In7As2Sb5 [R3m, rhombohedral], -1.5% uniaxial strain along [11-20] | PBEsol | strain energy: 1.184 meV/atom | uniaxial normal stress (compression negative): -0.772 GPa
AgNi3Co2 [P4/mmm, tetragonal], -1.5% biaxial strain in the (001) plane | EAM (force field) | strain energy: 2.243 meV/atom | average in-plane stress (tensile positive): -2.039 GPa
orthorhombic tridymite (SiO2) [C222_1, orthorhombic], -3% uniaxial strain along [001] | PBEsol | strain energy: 1.956 meV/atom | uniaxial normal stress (compression negative): -1.475 GPa
BiNi6V [P4/mmm, tetragonal], -3% biaxial strain in the (001) plane | SevenNet-0 (machine-learned potential) | strain energy: 18.38 meV/atom | average in-plane stress (tensile positive): -8.870 GPa
LiO [C2/m, monoclinic], -3.6% uniaxial strain along [010], other dimensions held | PET-OMat-S+D3(BJ) (machine-learned potential) | strain energy: 4.935 meV/atom | uniaxial normal stress (compression negative): -5.049 GPa
LiNbO3-type TiZnO3 [R3c, rhombohedral], +3% biaxial strain in the (0001) plane | LDA | strain energy: 21.08 meV/atom | average in-plane stress (tensile positive): 11.42 GPa
GaS [R3m, rhombohedral], +3% biaxial strain in the (0001) plane | PET-OMat-S+D3(BJ) (machine-learned potential) | strain energy: 15.60 meV/atom | average in-plane stress (tensile positive): 3.670 GPa
HfSeH2 [R-3m, rhombohedral], -3% biaxial strain in the (0001) plane | MACE-MPA-0+D3(BJ) (machine-learned potential) | strain energy: 20.54 meV/atom | average in-plane stress (tensile positive): -9.223 GPa